Calculated properties

Formula	Symmetry	System	Method	Work function φ [eV]	experiment
(001) tetragonal ScCaSi surface	I4/mmm	-	r²SCAN	2.64	-
(210) B20 GaPt surface	-	-	r²SCAN	4.85	-
(100) rock-salt yttrium antimonide surface	Fm-3m	-	GGA-PBE	4.08	-
(110) cubic ZnSc3O surface	Pm-3m	-	r²SCAN	2.79	-
(001) tetragonal Pd4CaCsAs4 surface	P4/mmm	-	GGA-PBE	1.44	-
(010) orthorhombic SnLaBaS surface	Cmcm	-	r²SCAN	1.60	-
(021) orthorhombic Ga2NiBa surface	Cmcm	without spin polarization	r²SCAN	2.73	-
(22-1) monoclinic Hf10ScN12 surface	C2/m	-	r²SCAN	2.45	-
(101) tetragonal AlOs2B2 surface	I4/mmm	-	GGA-PBE	4.37	-
(110) cubic PtTc6W surface	Fm-3m	-	r²SCAN+rVV10	4.54	-
CsLu4In5	P4/mmm	(001) surface	GGA-PBE	1.81	-
(01-12) trigonal AlGa2Cu2 surface	P-3m1	-	r²SCAN	4.53	-
(100) NaCl-type thorium monophosphide surface	-	-	r²SCAN+rVV10	3.00	-
ThIr2B2	Fddd	(111) surface	GGA-PBE	3.14	-
(310) tetragonal LuLa4 surface	I4/m	-	r²SCAN+rVV10	2.88	-
Pt2CdZn	P4/mmm	(102) surface	GGA-PBE	4.79	-
(103) tetragonal Pt2Mg2Ba surface	I4/mmm	-	r²SCAN	3.11	-
La2NiC2	I4/mmm	(110) surface	r²SCAN	2.96	-
(0001) trigonal Pt3RhBa4 surface	P-3m1	-	r²SCAN	2.72	-
(101) orthorhombic Bi3Ba2 surface	Immm	-	GGA-PBE	3.06	-
SrNiSi3	I4mm	(110) surface, no spin	r²SCAN	3.72	-
Rh (rhodium metal)	-	(100) slab	GGA-PBE	5.08	work function 5.3 eV (single crystal, (100) face, recommended from several methods)
(103) tetragonal Ru2ThP2 surface	I4/mmm	-	r²SCAN+rVV10	4.03	-
(010) orthorhombic PdMgLi surface	Pbam	-	r²SCAN	2.33	-